{"compound": "bimolecular gas-phase exchange TiH₂I₂ + SiH₄ → TiH₃I + SiH₃I", "method": "ωB97X-D3(BJ)", "Ti-H distance (new bond in the first product) [Å]": 1.68, "Ti-H Mayer bond order (new bond in the first product)": 0.97, "Hirshfeld charge on the Ti in the first product [e]": 0.46, "Si-I distance (new bond in the second product) [Å]": 2.42, "Si-I Mayer bond order (new bond in the second product)": 1.14, "Hirshfeld charge on the Si in the second product [e]": 0.28}
{"compound": "amorphous In-Ga-Zn-O (In:Ga:Zn = 1:3:2)", "system": "O atom (neighbours Ga at 1.82 Å (which has 4 O), Zn at 2.04 Å (5 O), In at 2.11 Å (6 O)), pristine structure from quench run 5, 1 eV line broadening, absolute energy scale set by the measured peak of ZnO", "method": "r2SCAN with a full core hole", "remark": "not checked against measurements; a learned potential made the glass", "peak cross-section of the O K-edge absorption (1st of 5 peaks) [Mb]": 0.92, "peak cross-section of the O K-edge absorption (2nd of 5 peaks) [Mb]": 0.96, "peak cross-section of the O K-edge absorption (3rd of 5 peaks) [Mb]": 0.45, "peak cross-section of the O K-edge absorption (4th of 5 peaks) [Mb]": 0.39, "peak cross-section of the O K-edge absorption (5th of 5 peaks) [Mb]": 0.45}
{"compound": "4H-SiC", "space_group": "No. 186", "system": "defect pair of substitutional vanadium on the silicon site and substitutional phosphorus on the carbon site, 4H polytype, charge 0, spin 1, on the quasi-cubic site of C and the quasi-cubic site of Si, about C3v symmetry, nucleus: Si with 4 C at 1.84 to 1.93 Å, 2.69 Å from the atom with the most spin, mean of 3 alike", "method": "HSE", "remark": "the isotropic part lacks core polarization", "principal ²⁹Si hyperfine value (smallest in size) [MHz]": -14.2, "principal ²⁹Si hyperfine value (middle in size) [MHz]": -14.8, "principal ²⁹Si hyperfine value (largest in size) [MHz]": -16.4}
{"compound": "amorphous Ga-Zn oxide (Ga:Zn = 1:1)", "system": "O atom (bonded to 2 Ga and 1 Zn; 2.98 Å from the defect) at an O vacancy (charge +2; the missing O was bonded to 1 Ga and 2 Zn; nearest metals Ga at 2.3 Å, Zn at 2.4 Å, Zn at 2.9 Å, Ga at 2.9 Å and Ga at 3.1 Å)", "method": "r²SCAN", "remark": "not checked against measurements; a learned potential made the glass; without the cell's charged background, about 0.2 eV higher per unit of positive charge; with the core hole its sign may differ", "initial-state O 1s binding-energy shift (relative to its element's mean in the defect-free film) [eV]": 0.36, "initial-state O 1s binding-energy shift (relative to the same atom without the defect) [eV]": 0.57}
{"compound": "baddeleyite-type HfO₂", "system": "Cuᵢ-Sc(Hf) associate, global-minimum configuration found for each charge state", "method": "HSE", "remark": "not checked against measurements", "transition level above valence band (+2/+1) [eV]": 0.88, "pressure coefficient of the transition level's height above the valence band (+2/+1) [meV/GPa]": -4, "pressure coefficient of the transition level's depth below the conduction band (+2/+1) [meV/GPa]": 4}
{"compound": "amorphous In-Ga-Zn oxide (In:Ga:Zn = 2:3:1)", "system": "O atom (bonded to 1 In and 2 Ga; 2.63 Å from the defect) at an O vacancy (charge +2; the missing O was bonded to 2 In and 1 Ga; nearest metals In at 1.7 Å, Ga at 2.1 Å, In at 2.5 Å, Ga at 2.8 Å and Zn at 3.0 Å)", "method": "r²SCAN", "remark": "not checked against measurements; a learned potential made the glass; includes a lasting rearrangement of the glass; without the cell's charged background, about 0.2 eV higher per unit of positive charge; with the core hole its sign may differ", "initial-state O 1s binding-energy shift (relative to its element's mean in the defect-free film) [eV]": 0.70, "initial-state O 1s binding-energy shift (relative to the same atom without the defect) [eV]": 0.99}
{"compound": "the gas-phase dissociation YCl2(NiPr2)⁺ → YCl(NiPr2)⁺ (rearranged) + Cl", "method": "ωB97M-V//ωB97X-D3(BJ)", "remark": "not checked against measurements", "dissociation energy at 0 K [eV]": 3.30}
{"compound": "added W atom in a-SiN:H (H content 20 at.%)", "system": "q = 0, average of the lowest-energy sites of the cells", "method": "r2SCAN+rVV10 on r2SCAN geometries", "remark": "not checked against measurements; the glass is a bond-switching model", "solution energy (against bulk W) [eV]": 2.31, "solution energy (against a free W atom) [eV]": -6.05}
{"compound": "Ni interstitial in a-Y₂Si₂O₇", "system": "cell average, taking the minimum-energy configuration from each cell", "method": "DD-PBE0 on r2SCAN geometries", "remark": "not checked against measurements; a learned potential made the glass", "transition level above valence band (+3/+2) [eV]": 1.15, "transition level above valence band (+2/+1) [eV]": 4.29, "transition level above valence band (+1/-1) [eV]": 5.03}
{"compound": "InMe3/Ru(10-10) adsorption system with no coadsorbates", "system": "coverage 1.09 per nm², reacted: split into InCH3 (on Ru) and 2 × CH3 (on Ru), 2 In-C bonds opened", "method": "r2SCAN+rVV10", "shortest bond from adsorbate In to surface Ru [Å]": 2.77, "shortest bond from adsorbate C to surface Ru [Å]": 2.12, "shortest bond from adsorbate H to surface Ru [Å]": 1.98}
{"compound": "amorphous Al3O3N", "system": "reaction Al-O + H2 → Al-H + H-O of one molecule with one Al-O bond, at one 1.76 Å bond picked as typical, with the attacked Al bonded to 2 O and 2 N, and the leaving O to 3 Al at angles of 93° and 137° to the bond", "method": "r2SCAN+rVV10", "remark": "a learned potential made the glass; other bonds change too; the attacked bond doesn't fully break", "zero-point correction to the transition-state energy (relative to the free gas and the empty glass) [eV]": 0.16, "zero-point correction to the reaction energy (from the free gas and the empty glass) [eV]": 0.26}
{"compound": "In dangling bond (backed by two P and one O) with added OH near the interface of HfO2 on In-terminated InP(001)", "system": "InP side of interface 2 with HfO₂ (lower InP(001) face, cation-terminated), distance 1.0 Å", "method": "HSE", "remark": "one site in one model; the carrier is trapped on other atoms nearby; the site was built around H, so may be tight; a lower structure may be missing; the passivant also bonds to other atoms; its depth differs with its charge; not checked against measurements", "binding energy (positive if bound) relative to a free OH radical (charge 0 before and after) [eV]": 3.60}
{"compound": "the aqueous cleavage of the Zr-O bond of ZrF3-OZr(OH)3 (a cluster model of ZrO2) by H2O2 (keeping its O-O bond)", "system": "3 further explicit waters, etchant at 1 mol/L, a path on which the metal first binds the new group", "method": "PBE0-D3(BJ)/SMD//B3LYP-D4", "remark": "this method missed its lab check; in ωB97M-V/SMD it lies below a neighboring minimum, so is no barrier from that side; includes the metal's uptake of water; the metal may hold too few waters; forms with a further bridge, which can be much lower, were left out", "Gibbs energy of the third transition state relative to the separated reactants (H transfer, 25 °C) [kJ/mol]": -85.1}
{"compound": "otherwise H-covered Ge(110)", "system": "reaction GeCl2(g) → GeCl2* (addition to dangling bonds; the Ge atom bridges the two sites) at two bonded surface atoms (bare Ge and bare Ge), 1.36 nm² cell", "method": "r2SCAN+rVV10", "remark": "this method missed its lab check on barriers; a barrierless path may exist; a lower path may exist", "activation barrier (from the adsorbed state) [eV]": 0.19, "transition-state energy (relative to the separated reactants) [eV]": -0.73, "reverse barrier [eV]": 0.30}
{"compound": "a-Ta₂O₅ (4.7 OH/nm²)", "system": "surface O atom (bonded to 2 H and Ta; donating an H bond to Br; 2.0 Å below the adsorbate-free surface's top heavy atom) beside reacted HBr (split into Br (on Ta) and H (on O)), 0.79 nm⁻² coverage", "method": "PBEsol ΔSCF on r2SCAN+rVV10 geometries", "remark": "its lab check passed, but had no case like this; one small patch, and a learned potential made the glass; the surface is metastable, as it has a lower form; other products may be lower", "core-level O 1s binding energy (from the vacuum level of the adsorbate-free surface, calibrated to one measured line) [eV]": 538.50, "core-level O 1s binding-energy shift (relative to the substrate's own line) [eV]": 3.16}
{"compound": "SiF* scission (→ F* + Si*) on HfSi(210), Si-terminated, with lattice parameters b < c < a", "method": "RPBE//rev-vdW-DF2", "activation barrier from the adsorbed reactant [eV]": 0.13}